RhI3* → RhI2* + I* on Rh(111)
functional: rev-vdW-DF2
stretched Rh-I bond length in the TS geometry (bond breaking): 3.08 angstrom
ν‡ (magnitude of the imaginary frequency, fixed slab): 33 cm⁻¹
q_Bader(ads) at the TS: -0.10 e
ZPVE correction to the forward barrier height: -0.01 eV